crystal; functional; remark; result
HfLaZrOxNy glass (Hf:La:Zr = 44:30:26, O:N = 50:50); r2SCAN; a learned potential made the glass; static dielectric constant 26.3
non-crystalline tin gallium zinc aluminum oxide (Ga/(Sn+Ga+Zn+Al) = 0.26, Zn/(Sn+Ga+Zn+Al) = 0.21, Al/(Sn+Ga+Zn+Al) = 0.13); r2SCAN with HSE06's shift; a learned potential made the glass; refractive index at 633 nm 1.968
amorphous Si49H30N21 at 2.051 g/cm³; r2SCAN; a learned potential made the glass; static dielectric constant 9.03
non-crystalline La-Al-O (cation ratio La:Al = 92:8); r2SCAN with HSE06's shift; a learned potential made the glass; "calculated Tauc gap 5.01 eV; refractive index at 633 nm 2.056"
non-crystalline HfScON (26.8 at.% Hf, 8.9 at.% Sc, 59.2 at.% O and 5.1 at.% N); r2SCAN+rVV10; a learned potential made the glass; "density 8.443 g/cm³; Young's modulus 158 GPa; mean coordination of the cations 6.31; mean bond length 2.112 Å; formation energy -3.58 eV/atom"
non-crystalline HfScAlON (23.5 at.% Hf, 12.1 at.% Sc, 4.9 at.% Al, 34 at.% O and 25.6 at.% N); r2SCAN; a learned potential made the glass; static dielectric constant 22.1
non-crystalline Te-As-Ge (40 at.% As and 15 at.% Ge, balance Te); r2SCAN with HSE06's shift; "a learned potential made the glass; this method failed a lab check: Tauc gap, between like materials"; calculated Tauc gap 0.705 eV
non-crystalline IGZO (In:Zn:Ga = 35:33:32); r2SCAN with HSE06's shift; a learned potential made the glass; refractive index at 633 nm 2.037
non-crystalline Se-Ge (13 at.% Ge, balance Se); r2SCAN with HSE06's shift; "a learned potential made the glass; this method failed a lab check: Tauc gap, between like materials"; calculated Tauc gap 1.70 eV
non-crystalline indium gallium silicon oxide (Ga/(In+Ga+Si) = 0.25, Si/(In+Ga+Si) = 0.08); r2SCAN+rVV10; a learned potential made the glass; "density 6.130 g/cm³; Young's modulus 107 GPa; mean coordination of the cations 5.24; mean bond length 2.064 Å; formation energy -1.94 eV/atom"
amorphous Si27Ta27Zr24La22 oxide; r2SCAN with HSE06's shift; a learned potential made the glass; "calculated Tauc gap 5.16 eV; refractive index at 633 nm 1.945"
non-crystalline Al-B-O (cation ratio Al:B = 57:43); r2SCAN with HSE06's shift; a learned potential made the glass; "calculated Tauc gap 6.61 eV; refractive index at 633 nm 1.597"
amorphous Ge22Si14Te64; r2SCAN with HSE06's shift; a learned potential made the glass; refractive index at 1550 nm 3.585
amorphous Hf70Si24Sr6 oxide; r2SCAN; a learned potential made the glass; static dielectric constant 13.6
non-crystalline Si0.349B0.07C0.581:H (14 at.% H, ρ = 2.181 g/cm³); r2SCAN; a learned potential made the glass; static dielectric constant 8.88
non-crystalline hafnium silicon aluminum oxide (Si/(Hf+Si+Al) = 0.2, Al/(Hf+Si+Al) = 0.18); r2SCAN with HSE06's shift; a learned potential made the glass; "calculated Tauc gap 5.68 eV; refractive index at 633 nm 1.916"
non-crystalline tantalum hafnium aluminum oxide (Hf/(Ta+Hf+Al) = 0.25, Al/(Ta+Hf+Al) = 0.22); r2SCAN+rVV10; a learned potential made the glass; "density 7.338 g/cm³; Young's modulus 115 GPa; mean coordination of the cations 5.64; mean bond length 1.980 Å; formation energy -3.22 eV/atom"
non-crystalline IGO (In:Ga = 56:44); r2SCAN+rVV10; a learned potential made the glass; "density 6.315 g/cm³; Young's modulus 116 GPa; mean coordination of the cations 5.24; mean bond length 2.057 Å; formation energy -1.88 eV/atom"
non-crystalline indium tin germanium oxide (Sn/(In+Sn+Ge) = 0.39, Ge/(In+Sn+Ge) = 0.22); r2SCAN+rVV10; a learned potential made the glass; "density 6.240 g/cm³; Young's modulus 115 GPa; mean coordination of the cations 5.56; mean bond length 2.060 Å; formation energy -1.77 eV/atom"
non-crystalline hafnium magnesium oxide (Hf0.85Mg0.15O1.85); r2SCAN+rVV10; a learned potential made the glass; "density 8.961 g/cm³; Young's modulus 152 GPa; mean coordination of the cations 6.18; mean bond length 2.093 Å; formation energy -3.65 eV/atom"
amorphous Si63B37 oxynitride with 48% N; r2SCAN with HSE06's shift; a learned potential made the glass; "calculated Tauc gap 5.14 eV; refractive index at 633 nm 1.716"
non-crystalline aluminum silicon oxide (Si/(Al+Si) = 0.5); r2SCAN; a learned potential made the glass; formation energy -2.982 eV/atom
non-crystalline silicon aluminum boron sodium oxide (Al/(Si+Al+B+Na) = 0.31, B/(Si+Al+B+Na) = 0.2, Na/(Si+Al+B+Na) = 0.1); r2SCAN with HSE06's shift; a learned potential made the glass; "calculated Tauc gap 6.69 eV; refractive index at 633 nm 1.490"
non-crystalline BSiON (20.8 at.% B, 20.8 at.% Si, 29.2 at.% O and 29.2 at.% N); r2SCAN+rVV10; a learned potential made the glass; "mean coordination of the cations 3.49; mean bond length 1.576 Å; formation energy -1.78 eV/atom"